DFT results

Q: What does DFT (r2SCAN) give for FrPa2F11 in Ibam?
A: The volume is 24.3 Å³/atom.

Q: What does DFT (r2SCAN) give for Nb6IrSb in Pm-3, #200?
A: The volume is 17.7 Å³/atom.